Computed values

1. hexagonal Cu3Sn (space group P63/mmc, hexagonal), V_Sn^{×}, supercell of 24 atoms: DFT (r2SCAN) mean radial displacement of the defect's first coordination shell (positive outward) -0.070 Å, maximum change in position of a host atom 0.161 Å
2. Zr2SiGeO8 (space group C2), neutral Ge-on-Zr antisite (site 2 of 2), 24-atom cell: DFT (r2SCAN) mean radial displacement of the defect's first coordination shell (positive outward) -0.046 Å, maximum change in position of a host atom 0.245 Å
3. triclinic Ga2Al5As7 (space group P1, triclinic), V_Ga^{×}, supercell of 28 atoms: DFT-PBEsol mean radial displacement of the defect's first coordination shell (positive outward) -0.267 Å, maximum change in position of a host atom 0.350 Å
4. tetragonal trinickel tetrasulfide (space group I41/amd, tetragonal), Ni_S^{×}, supercell of 28 atoms: DFT-PBEsol mean radial displacement of the defect's first coordination shell (positive outward) 0.119 Å, maximum change in position of a host atom 0.320 Å
5. CdZnO2 (space group P3m1), neutral Cd vacancy, 36-atom cell: DFT-PBEsol mean radial displacement of the defect's first coordination shell (positive outward) 0.041 Å, maximum change in position of a host atom 0.277 Å
6. monoclinic WTiMo2Te8 (space group Cm, monoclinic), V_Te^{×} (site 3 of 4), supercell of 24 atoms: rVV10 mean radial displacement of the defect's first coordination shell (positive outward) -0.056 Å, maximum change in position of a host atom 0.077 Å
7. rhombohedral Ca2NI (space group R-3m, rhombohedral), V_I^{×}, supercell of 28 atoms: DFT-PBEsol mean radial displacement of the defect's first coordination shell (positive outward) -0.023 Å, maximum change in position of a host atom 0.059 Å
8. MgZn3O4 (space group P3m1), neutral O vacancy (site 3 of 4), 32-atom cell: DFT-PBEsol mean radial displacement of the defect's first coordination shell (positive outward) -0.075 Å, maximum change in position of a host atom 0.294 Å